Calculated properties

r2SCAN+rVV10 shifted to the HSE06 gap gives Ga₂TeSe₄ [I4/m] a static refractive index n(0) of 3.05, an electronic dielectric constant of 9.32, a real part of the complex refractive index at 589 nm of 3.54, a birefringence in the long-wavelength limit of 0.588, a birefringence Δn at 589 nm of 0.983 and a threshold energy for direct absorption of 1 per micrometer of 2.53 eV.
r2SCAN shifted to the HSE06 gap predicts that Cs2NaCrH6 [P-3m1] has a static refractive index n(0) of 1.64, an electronic dielectric constant of 2.70, a real part of the complex refractive index at 589 nm of 1.67, a birefringence in the long-wavelength limit of 0.002, a birefringence Δn at 589 nm of 0.001 and an Abbe's number of 30.
r2SCAN shifted to the HSE06 gap with spin–orbit coupling predicts that RbK₂BiBr₆ [R3] has a static refractive index n(0) of 1.85, an electronic dielectric constant of 3.42, a real part of the complex refractive index at 589 nm of 1.95, a birefringence in the long-wavelength limit of 0.004, a birefringence Δn at 589 nm of 0.003 and an Abbe's number of 10.
r2SCAN shifted to the HSE06 gap predicts that GaCrV₃Se₈ [R3m] has a static refractive index n(0) of 3.67, an electronic dielectric constant of 13.4, a real part of the complex refractive index at 589 nm of 3.79, a birefringence in the long-wavelength limit of 0.155, a birefringence Δn at 589 nm of 1.052 and a threshold energy for direct absorption of 1 per micrometer of 0.61 eV.
r2SCAN+rVV10 shifted to the HSE06 gap predicts that PbSnBr₄ [C2/m] has a static refractive index n(0) of 2.26, an electronic dielectric constant of 5.09, a real part of the complex refractive index at 589 nm of 2.39, a birefringence in the long-wavelength limit of 0.080, a birefringence Δn at 589 nm of 0.089 and an Abbe's number of 12.
r2SCAN shifted to the HSE06 gap predicts that Ba₂(C₃O₃N₃)(OCN) [P1̄] has a static refractive index n(0) of 1.79, an electronic dielectric constant of 3.21, a real part of the complex refractive index at 589 nm of 1.82, a birefringence in the long-wavelength limit of 0.353, a birefringence Δn at 589 nm of 0.379 and an Abbe's number of 38.
r2SCAN shifted to the HSE06 gap predicts that Na₂CdGe₂S₆ [Cc] has a static refractive index n(0) of 2.15, an electronic dielectric constant of 4.61, a real part of the complex refractive index at 589 nm of 2.24, a birefringence in the long-wavelength limit of 0.026, a birefringence Δn at 589 nm of 0.029 and an Abbe's number of 17.
r2SCAN shifted to the HSE06 gap gives AlAm₃O₆ [Cmc2₁] a static refractive index n(0) of 2.19, an electronic dielectric constant of 4.78, a real part of the complex refractive index at 589 nm of 2.36, a birefringence in the long-wavelength limit of 0.042, a birefringence Δn at 589 nm of 0.066 and an Abbe's number of 5.6.